the gas-phase ligand exchange SiH(N(CH3)2)3 + AlH3 → SiH2(N(CH3)2)2 + AlH2(N(CH3)2); ωB97M-V//ωB97X-D3(BJ) (remark: not checked against measurements; the saddle lies below the separated products); H(TS) − H(separated reactants) at 298 K on the singlet (S = 0) surface: -56.5 kJ/mol
bare monoclinic HfO2(-111), ordered monolayer of the carboxylic acid C5H10O2 (R-COOH → RCOO* + H*, R = butyl, H* on a surface anion), 2.29 molecules per nm², 1 per cell; rev-vdW-DF2 (remark: this kind of calculation missed its lab check; such tilts were far too large); chain tilt θ_t away from the perpendicular to the surface: 96 °
the aqueous half-reaction [MoF4(H2O)2] + e⁻ ⇌ [MoF4(H2O)2]⁻; ωB97M-V/SMD//B3LYP-D4 with no outer waters and a literature proton hydration energy (remark: this method missed its lab check; the method's mean absolute error on like measurements is 0.49 V; a structure keeps a stray imaginary mode); standard electrode potential relative to the standard hydrogen electrode (SHE): -0.17 V
bare TiN(100) slab, reaction [C2H5S]* + Ru(tmm)(CO)3 → [C2H5S]Ru(tmm)(CO)2* + CO (Ru(tmm)(CO)3 = tricarbonyl(trimethylenemethane)ruthenium) at a full inhibitor layer of ethanethiol (bound by EtSH → C2H5S* + ½ H2; 5.0 per nm²), 1.78 nm² cell; r2SCAN+rVV10 (remark: not checked against measurements; other bonds change too); ΔE_rxn (separated reactants → adsorbed products): 1.00 eV; energy of the separated products relative to the separated reactants: 0.82 eV
gaseous TiS⁻, doublet, anion of: titanium monosulfide; ωB97X-D3(BJ); zero-point energy: 0.033 eV; vibrational constant ω_e: 526 1/cm
Pca2_1 Hf0.5Zr0.5O2 (011) slab in vacuum (8 cation layers), polar axis c, Hf and Zr in alternate planes, with 1 × (Cl⁻ added on the positive face and H⁺ added on the negative face) per 37 Å² cell; one-shot HSE06 on r2SCAN+rVV10 orbitals and geometries (remark: this method missed its lab check; sensitive to the arrangement of H; the k-mesh can miss a band edge); ionization energy from the bulk VBM at the positive polar surface: 9.55 eV; IE from the bulk valence band edge (P⁻ face): 6.90 eV
graphite (C) (space group P63/mmc); rev-vdW-DF2; highest phonon wavenumber, LO-TO splitting not included: 1600 1/cm; E_ZPE: 0.170 eV atom⁻¹; vibrational entropy S_vib(298 K), per mol f.u.: 5.8 J/(mol K)
gas-phase reaction Ru(EtCp)(dmpd) + HF → Ru(dmpd)F + EtCpH, dmpd: 2,4-dimethylpentadienyl; ωB97M-V//PBE0-D3(BJ) (remark: not checked against measurements); molar enthalpy of reaction, Δ_rH_m, at 298 K: 210.7 kJ/mol; Gibbs free energy change of the reaction at 298 K and 1 bar: 192 kJ/mol; Gibbs free energy change of the reaction at 500 K and 1 bar: 179 kJ/mol; Gibbs free energy change of the reaction at 700 K and 1 bar: 167 kJ/mol
surface reaction CH2CH_ads → C2H2_ads + H_ads on CoSi(100), Co/Si termination; rev-vdW-DF2; C–H distance in the transition state, breaking bond: 1.46 Å; magnitude of the imaginary vibrational wavenumber at the saddle point, slab kept rigid: 594 1/cm; net adsorbate charge at the transition state from Bader analysis: -1.08 e; ZPE correction to the forward barrier: -0.15 eV
the gas-phase dissociative electron attachment e⁻ + InH2(NEt2) → InH2 + NEt2⁻; r2SCAN-D4//ωB97X-D3(BJ) (remark: not checked against measurements); thermodynamic threshold energy at 0 K: 1.81 eV
polar o-phase (Pca21) Hf0.5Zr0.5O2 containing uncompensated O vacancies at a site concentration of 3.12%, (001) film at 0% biaxial strain, one quasi-random Hf16Zr16O62 cell, single domain, axis 1 the long one and 3 along the polarization as counted from fluorite; PBEsol (remark: not checked against measurements); elastic stiffness constant C44: 86 GPa; elastic stiffness constant C55: 89 GPa; elastic stiffness constant C66: 128 GPa
CH3CCH adsorbed on the Si-terminated TaSi2(10-12) surface; r2SCAN+rVV10//rev-vdW-DF2 (remark: the same calculation in rev-vdW-DF2 missed its lab check); E_ads (negative if bound): -2.71 eV; E_form using CH4 gas and H2 gas as references: 2.60 eV
Ce-doped monoclinic (P21/c) HfO2 with 6.25% of the cation sites substituted, the dopants filling adjacent cation planes in turn, normal to the polar phase's c axis, stress-free, Hf30Ce2O64 cell; r2SCAN+rVV10; effective coordination number (ECN) of Ce: 6.8; average length of bonds to Ce: 2.247 Å; effective coordination number (ECN) of Hf: 6.7; average length of bonds to Hf: 2.130 Å; effective coordination number (ECN) of O: 3.4; average length of bonds to O: 2.136 Å
alpha-aluminum(III) oxide, C replacing Al neighboring C replacing O, charge -3, C1 symmetry, atom: one of the defect's two C, with 1 C and 3 Al as neighbours; r²SCAN; largest principal self-force constant with all other atoms frozen: 89.7 eV/Å²; intermediate principal value of the onsite force-constant tensor Φ_ii (all other atoms clamped): 17.9 eV/Å²; on-site IFC (softest axis, other atoms fixed): 12.5 eV/Å²
amorphous In-Ga-Zn oxide (In:Ga:Zn = 1:3:2), Ga atom (bonded to 4 O at 1.82 to 1.88 Å), defect-free, quenched sample 3; HSE06 on r2SCAN geometries (remark: such values missed their lab check; a learned potential made the glass); ⁷¹Ga quadrupolar coupling constant C_Q: 24.2 MHz
gas-phase ligand exchange between Si(CH3)4 and SiH2Cl2 to form SiCl(CH3)3 and SiH2ClCH3; PBE0-D3(BJ)//ωB97X-D3(BJ) (remark: not checked against measurements); H(TS) − H(separated reactants) at 298 K on the singlet (S = 0) surface: 211.3 kJ/mol